Calculated properties

formula & space group & theory & calculated smallest direct gap [eV] \\
\hline
orthorhombic Al$_{3}$Ga$_{5}$Sb$_{4}$As$_{4}$ & Amm2, no. 38 & HSE06 & 0.918 \\